DFT results

Q: What does r²SCAN give for AgCrSnSe2S2 [Imm2]?
A: The mean Bader basin volume (Ag) is 22.8 Å³, the mean Bader basin volume (Cr) is 10.5 Å³, the mean Bader basin volume (Sn) is 16.2 Å³, the mean Bader basin volume (Se) is 27.7 Å³ and the mean Bader basin volume (S) is 25.4 Å³.